According to r²SCAN+D4, chalcopyrite ZnSnAs2 (space group I-42d) has a K0 of 64 GPa.

According to BEEF-vdW, MgCu2-type Al2Ca has a cell length a of 7.985 angstrom. Experimentally, it has a = 8.035 Å (MgCu2 type).